monoclinic magnesium metaborate (MgB2O4) [C2/c, #15]; DFT (r2SCAN); ΔH_f -2.73 eV atom⁻¹
cubic Ca4S3Se [Pm-3m, #221]; SCAN+rVV10; ΔH_f -2.45 eV atom⁻¹
Cs2Zn2AsP [C2/m]; DFT (PBEsol); ΔH_f -0.41 eV atom⁻¹
orthorhombic TaNb2W2Mo [Cmmm, #65]; MACE-MPA-0 (machine-learned potential); ΔH_f -0.07 eV atom⁻¹
HfTiInAl [P4mm]; PET-OMat-S (machine-learned potential); ΔH_f -0.27 eV atom⁻¹
Hf2Ta2C3 [I4/mmm]; DFT (PBEsol); ΔH_f -0.70 eV atom⁻¹
tetragonal HgZnPb2As4 [I-4, #82]; hybrid DFT (HSE06) (remark: doubtful: it includes the strain energy of another functional's geometry); ΔH_f -0.02 eV atom⁻¹
tetragonal SrZn2Al2 [P4/mmm, #123]; WC; ΔH_f -0.27 eV atom⁻¹